When a thin film exposing the (001) face of ZrC (zirconium monocarbide) (ca. 12 Å thick, outermost zirconium exchanged for tantalum) is calculated with DFT (PBEsol), the mean density of states in a window of roughly ±0.2 eV centred on E_F is 0.165 states/eV per atom.

We ran PBE+D3(BJ) on an isolated sheet of ReSSe (space group #164) (layer number N = 1) and found that its mean density of states in a window of roughly ±0.2 eV centred on E_F is 0.566 states/eV per atom.

We ran DFT (PBEsol) on Cr2Te3 (space group R-3) and found that its mean density of states in a window of roughly ±0.2 eV centred on E_F is 0.342 states/eV per atom, its near-E_F spin polarization is 70.73 %, its Hill shear modulus is 31.67 GPa, its Young's modulus (Voigt–Reuss–Hill average) is 78.37 GPa, its single-crystal elastic constant C11 is 92.07 GPa and its single-crystal elastic constant C12 is 31.35 GPa.

When the (100) surface of LaCu2Si2 (space group I4/mmm) (8.2 Å film) is calculated with r2SCAN+rVV10, the mean density of states in a window of roughly ±0.2 eV centred on E_F is 0.420 states/eV per atom.